DFT results

According to r²SCAN+U, Na4CoO3 (space group Cc, No. 9) has a nearest-neighbour bond length d(Co–O) of 1.82 Å and a nearest-neighbour bond length d(Na–O) of 2.21 Å.
According to r²SCAN+rVV10, C14H18O12S2Zn (space group P-1, No. 2) has an oxygen 2p occupation number per atom of 4.8, a centroid of the occupied O 2p PDOS (E_VBM = 0) of -4.30 eV, a sulfur 3p occupation number per atom of 2.4 and a centroid of the occupied S 3p PDOS (E_VBM = 0) of -5.08 eV.
According to r2SCAN, Bi2P4O13 (space group C2/c, No. 15) has a mean net atomic charge of Bi from Bader analysis of 2.22 e, a mean net atomic charge of P from Bader analysis of 3.89 e and a mean net atomic charge of O from Bader analysis of -1.54 e.
At the r2SCAN level, LaMgPd4In2 (space group R-3m, No. 166) shows a V/N of 19.6 Å3/atom.
According to r2SCAN, Nb2Co3Zn (space group P63/mmc, No. 194) has an ε_2 at 0.5 eV excluding the intraband (Drude) term of 87, an ε_2 at 0.75 eV excluding the intraband (Drude) term of 63, an ε_2 at 1 eV excluding the intraband (Drude) term of 46, an ε_2 at 1.25 eV excluding the intraband (Drude) term of 41, an ε_2 at 1.5 eV excluding the intraband (Drude) term of 36 and an ε_2 at 2 eV excluding the intraband (Drude) term of 32.
According to r2SCAN, Ag4Ga3 (space group R-3, No. 148) has an electric field gradient (EFG) V_zz at gallium nuclei of 5.91 ×10²¹ V/m², a Ga quadrupolar asymmetry parameter η_Q of 0.36, a modulus of the gallium nuclear quadrupole coupling e²Qq/h of 24.4 MHz and a highest ν_NQR(Ga) of 12.5 MHz.
According to r²SCAN+rVV10, Rb6Au3ICl2 (space group C2/m, No. 12) has a mean net atomic charge of Rb from Bader analysis of 0.81 e, a mean net atomic charge of Au from Bader analysis of -0.79 e, a mean net atomic charge of I from Bader analysis of -0.79 e and a mean net atomic charge of Cl from Bader analysis of -0.86 e.
At the r2SCAN level, CrRuIr4 (space group C2/m, No. 12) shows a mean net atomic charge of Cr from Bader analysis of 1.08 e, a mean net atomic charge of Ru from Bader analysis of 0.20 e and a mean net atomic charge of Ir from Bader analysis of -0.32 e.